DFT results

## Tl2NiMnBr6 [P4/mbm, no. 127]
r²SCAN+U+rVV10 results
energy of formation: -0.92 eV/atom

## SrThO3 [R3c, no. 161]
r2SCAN results
energy of formation: -3.62 eV/atom

## Cs2HfTe3 [C2/c, no. 15]
r²SCAN+rVV10 results
energy of formation: -1.23 eV/atom

## CoMnSe2 [Pmc21, no. 26]
r²SCAN+rVV10 results
energy of formation: -0.57 eV/atom